HfTiO4 (P-3m1), on the lattice of HfSiO4 by PBE -> calculated bandgap energy 4.20 eV [experimental value: HfTiO4 (orthorhombic, Pbcn): optical gap = 3.42 eV (film, as deposited, indirect allowed transition, XPS Hf:Ti 0.48:0.52, optical absorption)]